{"compound": "YHfSnN3", "space_group": "P3m1", "method": "r²SCAN+rVV10", "crystallographic density Dx [g cm⁻³]": 8.00, "formation energy ΔEcp relative to the most competing phases [meV per atom]": 189, "E_coh [eV atom⁻¹]": 6.08}
{"compound": "NbPdZn2", "space_group": "P4/mmm", "method": "r²SCAN", "crystallographic density Dx [g cm⁻³]": 8.96, "formation energy ΔEcp relative to the most competing phases [meV per atom]": 275, "E_coh [eV atom⁻¹]": 3.49, "N(EF) [per eV per atom]": 0.75}